First-principles data

Calculations on a thin (001)-oriented layer of thulium (Tm) (about 8 Å thick, with Zr for the outermost Tm) with HSE03 yield a largest single-site spin moment (m_max) of 2.130 μ_B.
Calculations on a neutral Al-on-Si antisite in CoAl6Si2 in P31m (27-atom cell) with DFT (r2SCAN) yield a mean outward relaxation of the nearest neighbours around the defect of 0.019 Å and a largest atomic shift in the host crystal of 0.049 Å.
Calculations on the RaI4(100) surface in P-1, #2 (11.6 Å film) with DFT-PBEsol yield a surface energy per unit area of 0.16 J/m^2.
Calculations on the (010) surface of CsMgTlTe2 in C2/m (7.0 Å film) with DFT (r2SCAN) yield a VBM depth below vacuum of 4.20 eV.
Calculations on Hf3SiN in Cmcm, #63 with r2SCAN+SOC yield a near-Fermi-level density of states (DOS, window half-width ≈ 0.2 eV) of 0.366 states/eV per atom.
With hybrid DFT (HSE06), we obtain for the (001) surface of Mn2Ni4Zn3 in C2/m (14.7 Å film) a theoretical band gap of 0.00 eV.
With DFT (r2SCAN), we obtain for the BaSiTe3(100) surface in P-1, #2 (11.3 Å film) a VBM depth below vacuum of 4.93 eV.
With MACE-MPA-0 (machine-learned potential), we obtain for V8Se3S in I4mm, #107 (remark: doubtful: it includes the strain energy of another functional's geometry) a mixing enthalpy with respect to P4/nmm V2Se and P4/nmm V2S of -0.778 meV atom⁻¹.
Calculations on an Au-for-Pd substitution (Au_Pd) in MnFe5PtPd in Amm2, #38 (1 in 4) with DFT-PBEsol (remark: doubtful: it relaxed to a cell whose proportions differ from the given one's by over 8%) yield a near-Fermi-level density of states (DOS, window half-width ≈ 0.4 eV) of 1.008 states/eV per atom, a degree of spin polarisation around EF of -29.53 %, a total spin magnetic moment of the cell of 69.31 μ_B and a largest single-site spin moment (m_max) of 3.207 μ_B.
With r2SCAN+D3(BJ), we obtain for Hf3Ti4CN6 in R3m, #160 a ΔHf of -1.86 eV per atom.
Calculations on Ti2Nb2MoNi in P4mm, #99 with HSEsol yield a theoretical band gap of 0.00 eV.
Calculations on neutral H in an interstitial position (H_i) in Ag6TeO8 in R-3, #148 (30-atom cell) with HSEsol yield a near-Fermi-level density of states (DOS, window half-width ≈ 0.4 eV) of 0.243 states/eV per atom.
With DFT-PBEsol, we obtain for Rb2PuCl6 in P-3m1, #164 a largest single-site spin moment (m_max) of 3.948 μ_B.
Calculations on Ba3Ru2O7 in I4/mmm, #139 with DFT-PBEsol yield a near-Fermi-level density of states (DOS, window half-width ≈ 0.4 eV) of 0.626 states/eV per atom, a degree of spin polarisation around EF of -3.36 % and a largest single-site spin moment (m_max) of 0.465 μ_B.
With DFT-PBEsol, we obtain for the Co3Zn(10-10) surface in R-3m, #166 (4.3 Å film) a near-Fermi-level density of states (DOS, window half-width ≈ 0.2 eV) of 1.081 states/eV per atom, a degree of spin polarisation around EF of -57.45 % and a largest single-site spin moment (m_max) of 1.839 μ_B.
Calculations on an In-for-Au substitution (In_Au) in LaAuBi in P63/mmc, #194 (1 in 12) with DFT (r2SCAN) yield a substitution energy E_sub of 1.47 eV.
With PBEsol+SOC, we obtain for Sc2CoGa in Fm-3m, #225 (remark: not the ground state; doubtful) a largest single-site spin moment (m_max) of 0.276 μ_B.
Calculations on a neutral S-site vacancy (V_S) (next to 1 Sn and 2 Ti) in HfTiSnS6 in Cm, #8 (27-atom cell, from the pure elements) with HSE06+D3(BJ) (remark: doubtful: it includes the strain energy of another functional's geometry) yield a formation enthalpy of 2.36 eV.
With HISS, we obtain for neutral Ir on the Al site (Ir_Al) in Ta2IrAl3 in P63/mmc, #194 (36-atom cell) a near-Fermi-level density of states (DOS, window half-width ≈ 0.4 eV) of 0.421 states/eV per atom.
With DFT (r2SCAN), we obtain for Mo2SiGe3 in Cm, #8 a smallest interatomic separation of 2.607 Å.
Calculations on the AuSn4Sb2(110) surface in C2/m, #12 (7.9 Å film) with PET-OMAD-S (machine-learned potential) yield a surface energy per unit area of 0.35 J/m^2.
Calculations on a neutral O interstitial in Pt3Ni5 in Cmmm (32-atom cell, Pt-rich) with DFT (r2SCAN) yield a formation enthalpy of 0.13 eV.
Calculations on a Fe-for-Co substitution (Fe_Co) in Sr3CoC3N3 in P63/m, #176 (1 in 4) with DFT (r2SCAN) yield a theoretical largest spacing between adjacent energy levels near the Fermi level of 0.680 eV and a theoretical occupied-unoccupied gap of 0.365 eV.
With OFR2, we obtain for the Pd5Se(100) surface in C2/m, #12 (11.5 Å film) a vacuum work function of 4.64 eV.